formula	system	theory	remark	result
W substituting for Ni at the Σ5 (310)[001] symmetric tilt grain boundary in fluorite NiSi2	substituting for Ni 1.9 Å from the boundary plane, one solute atom per 0.92 nm²	DFT-r2SCAN	not checked against measurements	segregation energy relative to a substitutional site in bulk NiSi₂ (negative = favorable segregation) 0.21 eV
B substituting for Si at the metastable form of the coincidence interface of Si-terminated NiSi2(111) with O-terminated α-quartz SiO2(0001)	one solute atom per 0.88 nm², matched at 7:4 surface cells, rotated by 19.1°, SiO2 strained by 2.4% and 2.4%	DFT-r2SCAN	not checked against measurements; an idealized interface, with no sites tried inside the SiO2; the partner has distorted; the clean interface may be only metastable	impurity segregation energy at the most favourable site with respect to a substitutional lattice site in bulk NiSi₂ (negative = exothermic) -1.05 eV
Cu_Si at the coincidence-site-lattice interface between Si-terminated NiSi₂(111) and N-terminated TiN(111)	substituting for Si 2.0 Å from the interface plane, one solute atom per 0.88 nm², matched at 7:12 surface cells, rotated by 10.9°, TiN strained by -2.8% and -2.8%	DFT-r2SCAN	not checked against measurements; an idealized interface, with no sites tried inside the TiN	segregation energy relative to a substitutional site in bulk NiSi₂ (negative = favorable segregation) 0.70 eV